NbMo3N4 (P6_3mc, No. 186), at 5 GPa
functional: PBEsol
lattice parameter along the a axis: 5.674 Å
lattice constant c: 5.652 Å
mass per unit volume: 9.205 g/cm³
mean nearest-neighbour distance: 2.159 Å
avg. NN distance at the Nb site (6 neighbors): 2.174 Å

Sc4AlN5 (R-3m), -2.4% uniaxial strain along [0001]
functional: PBEsol
lattice parameter along the a axis: 3.128 Å
lattice constant c: 37.05 Å
mass per unit volume: 4.395 g/cm³
mean nearest-neighbour distance: 2.178 Å
smallest first-neighbour distance of nitrogen: 2.112 Å
longest N bond length in the first coordination shell: 2.209 Å

Al4AsP3 (P-43m, No. 215)
functional: PBEsol
lattice parameter along the a axis: 5.519 Å
mass per unit volume: 2.724 g/cm³
mean nearest-neighbour distance: 2.383 Å

Sr2HfSnO6 (Fm-3m, No. 225)
functional: r²SCAN
lattice parameter along the a axis: 8.175 Å
mass per unit volume: 6.911 g/cm³
mean nearest-neighbour distance: 2.208 Å

Ga2PAs (R3m, No. 160)
functional: PBE
lattice parameter along the a axis: 3.977 Å
lattice constant c: 38.97 Å
mass per unit volume: 4.579 g/cm³
mean nearest-neighbour distance: 2.416 Å

Ta2TiVC4 (P2/m, No. 10), +1% biaxial strain in the (010) plane
functional: PBEsol
lattice parameter along the a axis: 5.343 Å
unit-cell edge length b: 3.059 Å
lattice constant c: 5.386 Å
mass per unit volume: 10.19 g/cm³
mean nearest-neighbour distance: 2.163 Å
smallest first-neighbour distance of tantalum: 2.192 Å

ZrTi5N6 (C2/m, No. 12)
functional: r²SCAN
lattice parameter along the a axis: 5.276 Å
unit-cell edge length b: 9.142 Å
lattice constant c: 5.275 Å
mass per unit volume: 5.741 g/cm³
mean nearest-neighbour distance: 2.107 Å
cell angle beta (conventional cell): 109.5 °

NaBiS2 (I4_1/amd, No. 141), -1% biaxial strain in the (001) plane
functional: PBEsol
lattice parameter along the a axis: 5.565 Å
lattice constant c: 11.66 Å
mass per unit volume: 5.444 g/cm³
mean nearest-neighbour distance: 2.785 Å
smallest first-neighbour distance of bismuth: 2.785 Å
longest Bi bond length in the first coordination shell: 2.798 Å

LiZrPt2 (Fm-3m, No. 225), at 6 GPa
functional: PBEsol
lattice parameter along the a axis: 6.268 Å
mass per unit volume: 13.17 g/cm³
mean nearest-neighbour distance: 2.714 Å
smallest first-neighbour distance of zirconium: 2.714 Å
longest Zr bond length in the first coordination shell: 2.714 Å
(V − V_0)/V_0: -3.511 %

Na2MnCoO3 (P212121)
functional: PBE+U
lattice parameter along the a axis: 6.333 Å
unit-cell edge length b: 6.357 Å
lattice constant c: 9.523 Å

Ba3Fe2Ge4O14 (C2)
functional: PBE+U
lattice parameter along the a axis: 15.17 Å
unit-cell edge length b: 8.371 Å
lattice constant c: 5.380 Å
cell angle beta (conventional cell): 91.90 °

HfZr2Nb2C2N3 (Imm2), +2.4% uniaxial strain along [100]
functional: PBEsol
lattice parameter along the a axis: 3.269 Å
unit-cell edge length b: 4.494 Å
lattice constant c: 15.82 Å
mass per unit volume: 8.756 g/cm³
mean nearest-neighbour distance: 2.232 Å
smallest first-neighbour distance of carbon: 2.196 Å

GaAl2 (I4/mmm, No. 139), at 7.5 GPa
functional: PBEsol
lattice parameter along the a axis: 2.816 Å
lattice constant c: 11.45 Å
mass per unit volume: 4.524 g/cm³
mean nearest-neighbour distance: 2.752 Å
smallest first-neighbour distance of gallium: 2.764 Å
longest Ga bond length in the first coordination shell: 2.816 Å

GaAlO3 (Cm), -1% biaxial strain in the (001) plane
functional: PBE
lattice parameter along the a axis: 12.10 Å
unit-cell edge length b: 2.981 Å
lattice constant c: 5.803 Å
mass per unit volume: 4.725 g/cm³
mean nearest-neighbour distance: 1.837 Å
smallest first-neighbour distance of oxygen: 1.786 Å

CsTlBrF2 (Imm2, No. 44), +2% uniaxial strain along [001]
functional: PBE
lattice parameter along the a axis: 7.886 Å
unit-cell edge length b: 9.711 Å
lattice constant c: 7.747 Å
mass per unit volume: 5.096 g/cm³
mean nearest-neighbour distance: 2.561 Å
smallest first-neighbour distance of fluorine: 2.218 Å

BaLaSn2O6 (R32, No. 155), at 12 GPa
functional: PBE
lattice parameter along the a axis: 5.871 Å
lattice constant c: 14.05 Å
mass per unit volume: 7.242 g/cm³
mean nearest-neighbour distance: 2.183 Å
smallest first-neighbour distance of barium: 2.613 Å
longest Ba bond length in the first coordination shell: 2.613 Å

HfVS4, 2D form
functional: PBEsol
lattice parameter along the a axis: 3.401 Å
unit-cell edge length b: 5.905 Å
mean nearest-neighbour distance: 2.407 Å
thickness excluding van der Waals radii: 2.970 Å

AgCu2Sb (R-3m, No. 166), at 4.5 GPa
functional: r²SCAN
lattice parameter along the a axis: 4.477 Å
lattice constant c: 21.95 Å
mass per unit volume: 9.324 g/cm³
mean nearest-neighbour distance: 2.621 Å
avg. NN distance at the Sb site (14 neighbors): 2.944 Å

Na4InFe3O8 (C2/m, No. 12)
functional: PBE+U
lattice parameter along the a axis: 10.83 Å
unit-cell edge length b: 6.235 Å
lattice constant c: 6.536 Å
cell angle beta (conventional cell): 123.5 °

wurtzite ZnSe (P63mc)
functional: PBEsol
lattice parameter along the a axis: 3.980 Å
lattice constant c: 6.539 Å
mass per unit volume: 5.345 g/cm³
mean nearest-neighbour distance: 2.441 Å
smallest first-neighbour distance of zinc: 2.441 Å
longest Zn bond length in the first coordination shell: 2.446 Å
experiment: a = 3.98, c = 6.53 Å (wurtzite), density = 5.266 g/cm³ (wurtzite)

Mn3Fe2Ni (Pmm2)
functional: PBEsol
remark: doubtful
lattice parameter along the a axis: 2.448 Å
unit-cell edge length b: 3.475 Å
lattice constant c: 7.363 Å
mass per unit volume: 8.889 g/cm³
mean nearest-neighbour distance: 2.429 Å

Cu4OS (P-43m), -2% uniaxial strain along [111]
functional: PBEsol
lattice parameter along the a axis: 4.540 Å
mass per unit volume: 5.365 g/cm³
mean nearest-neighbour distance: 1.880 Å
smallest first-neighbour distance of sulfur: 2.095 Å
longest S bond length in the first coordination shell: 2.096 Å
average transverse strain: 0.976 %

SrPbAsI (Pmm2, No. 25)
functional: PBE+D3(BJ)
lattice parameter along the a axis: 4.343 Å
unit-cell edge length b: 5.021 Å
lattice constant c: 8.312 Å
mass per unit volume: 4.550 g/cm³
mean nearest-neighbour distance: 2.942 Å

GeSi2N4 (Pm), at 6 GPa
functional: PBEsol
lattice parameter along the a axis: 7.683 Å
unit-cell edge length b: 2.944 Å
lattice constant c: 7.699 Å
mass per unit volume: 4.059 g/cm³
mean nearest-neighbour distance: 1.741 Å
smallest first-neighbour distance of silicon: 1.710 Å